First-principles data

Within r2SCAN on r2SCAN+rVV10 geometries, a surface O atom (bonded to 2 Ga and Zn, and to In of the adsorbate; 0.5 Å below the adsorbate-free surface's top heavy atom) beside the adsorbed product of the step O-H* + In(acac)3 → O-In(acac)2* + Hacac on amorphous InGaZnO4 with 6.9 OH per nm² (coverage 0.86 per nm²) (remark: one small patch, and a learned potential made the glass; the surface is metastable, as it has a lower form; the product may have lower forms) is found to have a Bader charge of O (ground state) of -1.29 e and a Bader charge of O (with the core hole, counting its charge) of -0.80 e.

the elementary step Ir(CH3C(O)CHC(CH2)O)* ⟶ Ir* + CH3C(O)CHC(CH2)O* on Al/Ir-terminated IrAl(110) was studied in rev-vdW-DF2 (remark: this method missed its lab check; an earlier saddle may be higher; the saddle is mainly another motion than the bond's breaking), where its activation barrier from the adsorbed reactant equals 1.25 eV.

Within r2SCAN ΔSCF on r2SCAN+rVV10 geometries, a surface Sn atom (bonded to 6 O; 2.0 Å below the surface's top heavy atom; one of 12 alike) of hydroxylated rutile SnO2(110), with 4.7 terminal OH and 4.7 bridging OH per nm² (remark: its lab check passed, but had no case like this; its calibration, in a metal, may not carry over) is found to have a core-level Sn 3d5/2 binding energy (from the vacuum level, calibrated to one measured line) of 492.19 eV.

An O atom (neighbours Zn at 1.96 Å (which has 4 O), Zn at 1.97 Å (4 O), Zn at 2.02 Å (5 O), Zn at 2.07 Å (5 O); 2.79 Å from the defect) at interstitial H (charge 0; as H on metal; nearest metals Zn at 1.7 Å, Zn at 1.8 Å, Zn at 2.5 Å, Zn at 2.8 Å and Zn at 2.8 Å) in amorphous indium-zinc oxide (1:3 In:Zn) was studied in r2SCAN (remark: a learned potential made the glass; the structure isn't a minimum in HSE06; this form is never the stable one in HSE06), where its isotropic ¹⁷O hyperfine coupling equals -15.0 MHz, its principal ¹⁷O hyperfine value (smallest in size) equals -2.5 MHz, its principal ¹⁷O hyperfine value (middle in size) equals -2.6 MHz and its principal ¹⁷O hyperfine value (largest in size) equals -39.8 MHz.

the aqueous cleavage of the Si-N bond of Si(OH)3-NH2 (a cluster model of silicon nitride) by acid hydrolysis with H3O⁺ (1 further explicit water, etchant at 1 mol/L, associative path) was studied in ωB97M-V/C-PCM//B3LYP-D4 (remark: this method missed its lab check; with so few waters the separated reactants lie too high, so the etchant seems too reactive), where its Gibbs energy of the reactant complex relative to the separated reactants (25 °C) equals -43.2 kJ/mol, its Gibbs energy of the first transition state relative to the separated reactants (Si-O forms, 25 °C) equals -34.5 kJ/mol, its Gibbs energy of the intermediate relative to the separated reactants (adduct, 25 °C) equals -40.7 kJ/mol, its Gibbs energy of the second transition state relative to the separated reactants (Si-N breaks and H transfer, 25 °C) equals 1.5 kJ/mol and its Gibbs energy of the product complex relative to the separated reactants (25 °C) equals -109.9 kJ/mol.

zinc blende Al0.75Sc0.25N with Ga on 8.33% of the cation sites (stress-free, one quasi-random Al32Sc12Ga4N48 cell) was studied in r2SCAN+rVV10, where its mean Bader charge of Al equals 2.48 e, its mean Bader charge of Sc equals 1.87 e, its mean Bader charge of Ga equals 1.61 e and its mean Bader charge of N equals -2.26 e.

A surface Mo atom (bonded to 10 Mo, and to N of the adsorbate; 0.1 Å above the adsorbate-free surface's top heavy atom; one of 2 alike) beside the adsorbed product of the step SiH3(NiPr2) → SiH3* + NiPr2* on bare (110)-oriented molybdenum surface (0.89 nm⁻² coverage) was studied in r2SCAN on r2SCAN+rVV10 geometries (remark: the product may have lower forms), where its Bader charge of Mo (ground state) equals 0.26 e and its Bader charge of Mo (with the core hole, counting its charge) equals -0.18 e.

(cyclopentadienyl)tris(dimethylamido)hafnium adsorbed on a full inhibitor layer of HCOOH (bound by HCOOH + OH* → CHO2* + H2O; 4.1 per nm²) on amorphous SiO2 with 4.1×10¹⁴ OH/cm² (surface cell area 1.45 nm², p = 10 Pa) was studied in transition-state theory on optB88-vdW//r2SCAN+rVV10 (remark: not checked against measurements; one patch of a glass that a learned potential made; the slab has a lower form; with estimated vibrations), where its log10 of the equilibrium fractional coverage by the intact molecule, ignoring reactions (250 °C) equals -7.5.

gaseous GeEtCl3 (name: trichloro(ethyl)germane) was studied in ωB97M-V without VV10//ωB97X-D3(BJ) (remark: not checked against measurements), where its mean static electronic polarizability equals 14.3 Å³.

A substitutional boron impurity at the germanium site (BGe) in Ge4SSe3 [P-1] (ordered alloy, 2i site 3-fold coordinated by Se, average bond length 2.55 Å, elemental reservoirs) was studied in r2SCAN+rVV10 with HSE06 band edges (remark: not checked against measurements), where its formation energy with Fermi level in mid gap equals 1.44 eV and its most stable charge with Fermi level in mid gap equals 1 e.

Within HSE06 ΔSCF on r2SCAN+rVV10 geometries, a C atom (in a molecule with no bond to the surface; bonded to H, O and 2 C) of intact adsorbed iPrOH on OH/H-terminated Si(100)-(2×1) (one of each per dimer, all OH on the same side of the dimer row) (0.85 nm⁻² coverage) (remark: not checked against measurements) is found to have a core-level C 1s binding-energy shift (relative to C bonded to H, O and 2 C in gaseous iPrOH) of -1.30 eV.

Within HSE06 + transition-state theory with a kT/h prefactor, a Si3≡Si• dangling bond near the HfO2/Si(001) interface (0.7 Å into the Si from interface 2, the lower (001) face of Si against HfO2, total charge 0, reaction: Si-H → bare Si + H in a nearby bond) (remark: one path at one site in one model; this method missed its lab check) is found to have a log10 of the zero-point-corrected forward rate per second (at 125 °C) of -10.5 and a log10 of the zero-point-corrected forward rate per second (at 400 °C) of -0.7.

The reaction Si-H + NH3 → Si-NH2 + H2 of one molecule with one Si-H bond in a-SiN:H with 20 at.% H (Si44N62H26 model) (lowest identified by screening such bonds) was studied in rev-vdW-DF2 on r2SCAN+rVV10 geometries (remark: the same calculation in r2SCAN+rVV10 missed its lab check on reaction energies; the glass is a bond-switching model), where its reaction energy (from the free gas and the empty glass, with the by-product removed to the gas, negative if favourable) equals -0.90 eV.

antipolar orthorhombic (Pbca) ZrO2 with Sr on 6.25% of the cation sites and compensating vacancies on 3.12% of the O sites, with the dopants filling adjacent cation planes in turn, normal to the polar phase's c axis (unstrained Zr30Sr2O62 supercell) was studied in HSE06 on r2SCAN+rVV10 geometries (remark: not checked against measurements), where its highest filled level relative to the polar Pca21 phase's (aligned at the anions) equals -0.07 eV and its lowest empty level relative to the polar Pca21 phase's (aligned at the anions) equals 0.02 eV.

Within r2SCAN, a Zn atom (neighbours O at 1.92, 1.94 and 2.01 Å; H at 1.67 Å; nearest metal Zn at 2.98 Å; 1.67 Å from the defect) at interstitial H (charge -1; as H on metal; nearest metals Zn at 1.7 Å, Ga at 1.9 Å, Zn at 2.6 Å, Ga at 2.9 Å and In at 3.0 Å) in amorphous phase of In-Ga-Zn-O with 1:2:1 cation stoichiometry (remark: such values missed their lab check; a learned potential made the glass; usually not the lowest form at this charge; includes a lasting rearrangement of the glass; the sign means little, as η is near 1) is found to have a quadrupole coupling C_Q of ⁶⁷Zn of 18.5 MHz and a field-gradient asymmetry η of 0.93.

Within RPBE on r2SCAN+rVV10 geometries, a shorted capacitor of tetragonal (P4mm) KNbO3 (001) between Ir(001) electrodes (17 cation planes thick, ending in NbO2, fcc Ir strained to fit the film, abrupt single-domain model) (remark: not checked against measurements; sensitive to the k-mesh; carriers spilled into the film in r2SCAN+rVV10, so barriers and fields reflect a pinned band edge, not the interface) is found to have an out-of-plane electric field in the film (negative if it opposes the polarization) of -2.1 MV/cm.

Within r2SCAN+rVV10, a freestanding (001)-oriented ZrO2 thin film 6 cation layers thick, cut from the ferroelectric orthorhombic Pca2_1 phase (polar c axis, 1×2 supercell, 2 OH⁻ adsorbed on the positive surface and as many H⁺ on the negative surface per 53 Å² cell) (remark: not checked against measurements; sensitive to the arrangement of H; the k-mesh can miss a band edge) is found to have an electron affinity (from the bulk band edge, polarization's positive face) of 2.36 eV and an electron affinity (from the bulk band edge, polarization's negative face) of 1.44 eV.

Within ωB97M-V with measured sublimation enthalpies and rev-vdW-DF2's formation energy of the solid, the reaction 3 Pt(MeCp)(CH3)3(g) + 1/2 Si2Cl6(g) → Pt3Si(s) + 3 cyclo[C(CH2)CHCHCHCH](g) + 9/4 C2H4(g) + 9/2 CH4(g) + 3 HCl(g) (remark: this method missed its lab check) is found to have a reaction enthalpy at 298 K of -2.15 eV.

The reaction [C6H6N]* + HfCp2Me2 → Me* + [C6H6N]Hf(C5H5)2Me (HfCp2Me2 = bis(cyclopentadienyl)dimethylhafnium) at a full inhibitor layer of aniline (bound by aniline + OH* → C6H6N* + H2O; 4.2 per nm²) on amorphous HfO2 with 6.7×10¹⁴ OH/cm² (surface cell area 1.19 nm², p = 10 Pa) was studied in transition-state theory on rev-vdW-DF2//r2SCAN+rVV10 (remark: not checked against measurements; one patch of a glass that a learned potential made; with estimated vibrations), where its log10 of the net rate per site in s⁻¹, ignoring competing reactions (150 °C) equals -26.5, its log10 of the net rate per site in s⁻¹, ignoring competing reactions (250 °C) equals -21.9 and its log10 of the net rate per site in s⁻¹, ignoring competing reactions (350 °C) equals -18.8.

An interstitial sodium atom (Na_i) in hafnium zirconate [Pc] (ordered alloy, lowest-energy configuration along the migration path) was studied in r2SCAN (remark: a rival form or path lies close; not checked against measurements), where its relaxation volume (charge +1, Fermi level at the valence band top) equals 11.7 Å³ and its relaxation volume (charge +1, Fermi level at the conduction band bottom) equals 13.8 Å³.

the Na–Ba pair (neutral atoms, isolated) (positive sign corresponds to δ+ on Ba, lowest electronic state obtained) was studied in scalar-relativistic r2SCAN, where its dipole moment (1.1 Å apart) equals 3.70 D, its dipole moment (1.2 Å apart) equals 3.44 D, its dipole moment (1.3 Å apart) equals 3.34 D, its dipole moment (1.4 Å apart) equals 3.32 D, its dipole moment (1.5 Å apart) equals 3.32 D and its dipole moment (1.6 Å apart) equals 2.75 D.

Within HISS, interstitial W in wurtzite GaN [P63mc] (net spin 2 μB at charge +2 and 1 μB at charge +1, in a metastable form at charge +1) is found to have a mass-weighted displacement ΔQ between the charge states (+2/+1) of 2.31 amu^½ Å and a largest displacement of an atom between the charge states (+2/+1) of 0.17 Å.

Within r2SCAN+rVV10, the reaction 1/2 Br2(g) → Br(surface) on Br-covered Ru(0001) at a coverage of 7.9 Br atoms/nm², starting from the clean surface (A = 0.76 nm² per surface cell) (remark: this method missed its lab check) is found to have a mean reaction energy (from zero up to this coverage) of -2.26 eV and a mean reaction energy (from 5.3 per nm² up to this coverage) of -1.16 eV.

Within B2GP-PLYP-D3(BJ)//ωB97X-D3(BJ), the gas-phase dissociative ionization e⁻ + HfCp(OH) → Hf(OH)⁺ + Cp + 2 e⁻ (remark: not checked against measurements) is found to have a thermochemical threshold energy at 0 K of 10.86 eV.

Within ωB97M-V//ωB97X-D3(BJ), the MoCl2⁺ + S + 2e⁻ channel in electron ionization of gaseous MoSCl2 (remark: not checked against measurements) is found to have a thermochemical threshold energy at 0 K of 13.10 eV.

The reaction Si-O + H2O → Si-OH + H-O of one molecule with one Si-O bond in organosilicate glass (SiCOH) with CH2 as a quarter of its bridges (modelled as Si32C16O48H32) (at one 1.63 Å bond picked for a low transition state, with the attacked Si bonded to 4 O, and the leaving O to 2 Si at an angle of 134° to the bond) was studied in PBE0-D3(BJ) on r2SCAN+rVV10 geometries (remark: the glass is a bond-switching model), where its computed gap of the cell at Γ (before the molecule comes) equals 7.13 eV, its computed gap of the cell at Γ (with the molecule beside it, before it reacts) equals 7.15 eV, its computed gap of the cell at Γ (at the transition state) equals 7.03 eV and its computed gap of the cell at Γ (in the product) equals 7.00 eV.

Within r2SCAN+rVV10, adsorbed SiF2 on a bare α-Al2O3 (0001) surface (non-dissociative adsorption, θ = 0.73 nm⁻²) (remark: partly dissociated, with a bond stretched by over 18%; at best metastable, as a reacted form is lower in r2SCAN+rVV10) is found to have a deformation energy of the surface of 1.24 eV, a deformation energy of the adsorbate of 0.86 eV, an interaction energy of the deformed adsorbate and surface of -4.20 eV, a nonlocal dispersion term of the adsorption energy of -0.24 eV, a zero-point energy change on adsorption of 0.06 eV and a highest harmonic wavenumber of the adsorbate of 823 cm-1.

Within r2SCAN + spin-orbit coupling + Boltzmann transport with a constant mean free path, In2LaRh [Cmcm] (r²SCAN meta-GGA geometry, axes labelled b, c, a from longest to shortest) (remark: the same calculation in r2SCAN missed its lab check) is found to have an ordinary weak-field Hall coefficient at 295 K (negative if electron-like) (field along a) of -3.30 ×10⁻¹⁰ m³/C, an ordinary weak-field Hall coefficient at 295 K (negative if electron-like) (field along b) of 5.08 ×10⁻¹⁰ m³/C, an ordinary weak-field Hall coefficient at 295 K (negative if electron-like) (field along c) of 1.75 ×10⁻¹⁰ m³/C and an ordinary weak-field Hall coefficient at 295 K (negative if electron-like) (averaged over directions) of 1.18 ×10⁻¹⁰ m³/C.

Hf-O scission by HOAc (aqueous, HfO2 modeled as the cluster Hf(OH)3-OHf(OH)3) (microsolvated by 3 extra waters, 1 mol/L etchant, metal binds the entering ligand first) was studied in ωB97M-V/SMD//B3LYP-D4 (remark: this method missed its lab check; the change with temperature is unreliable; the metal has fewer neighbors than in many solids, so may react far more easily than its film; the metal may hold too few waters; ωB97M-V's barriers on metals are below measured ones; forms with a further bridge, which can be much lower, were left out), where its Gibbs energy barrier at 80 °C (largest rise from the reactants or any minimum reached first) equals 56.9 kJ/mol and its log10 of the Eyring rate per bond in s⁻¹ (80 °C, 1 mol/L of etchant) equals 4.4.

Within r2SCAN + T-matrix and Boltzmann transport, a substitutional silver impurity at the carbon site (AgC) in 4H-carborundum (4H phase, defect on the C h site, charge state +3, without free-carrier scattering, orientationally averaged) (remark: this method missed its lab check on dopants that give free carriers; the defect's scattering is probably a little low; rough, as it's largely extrapolated to long waves) is found to have a lattice thermal conductivity at 300 K (1e21 defects/cm³) of 34.7 W/(m K).

Within r2SCAN+rVV10, the reaction MoO2Cl2 → MoO2Cl* + Cl* at a full inhibitor layer of aniline (bound by aniline → C6H6N* + ½ H2; 2.0 per nm²) on bare Co(0001) (1.47 nm² cell) (remark: not checked against measurements; the inhibitors move aside, over an unknown barrier) is found to have a reaction energy (from the separated reactants to the adsorbed products) of -2.85 eV.

the Cl-doped Σ7(111) twist grain boundary in fcc Cu (one solute per 1.16 nm² of boundary area) was studied in RPBE (remark: only its sign in r2SCAN was checked against measurements), where its Rice-Wang change in the work of separation per solute atom (negative if embrittling) (solute at its most stable site on either fracture surface) equals -2.93 eV.